First-principles data

According to RS-DDH, rhombohedral Al₂Zn₃O₆ (R3m) (on the lattice of Zn3Ga2O6) has a calculated bandgap of 4.30 eV.

At the r2SCAN+D3(BJ) level, rhombohedral ScBiSb₂S₆ (R3m) shows a minimum optical phonon frequency ω_min at the Γ point (imaginary modes negative) of 19.22 cm^-1.

At the HISS level, CaLa2SnN (P4/mmm) (remark: without LO-TO splitting) shows a highest Γ-point phonon frequency of 306 cm^-1.

According to PET-MAD-S 1.6 (machine-learned potential), orthorhombic Pt₃Rb₂Te₄ (Fmmm) (remark: without LO-TO splitting) has a highest Γ-point phonon frequency of 189 cm^-1.

At the r2SCAN+D3(BJ) level, trigonal ZrHf₂SSe₅ (P3m1) shows a formation energy from the elements of -1.61 eV/atom.

According to DFT-HSE06, monoclinic Sn₃Si₅GeC₃ (Cm) (+1.5% biaxial strain in the (001) plane) has a calculated smallest direct gap of 0.203 eV, a ΔE vs. the undeformed cell of 6.455 meV per atom and an average of the two in-plane principal stresses (tension taken as positive) of 3.706 GPa.

At the SG4 level, rhombohedral ZnCdTe₂ (R3m) shows a cell volume per atom of 31.0 A^3/atom.

At the GW (G0W0@r2SCAN) level, monoclinic TaGaO₄ (C2/m) shows a calculated smallest direct gap of 6.582 eV.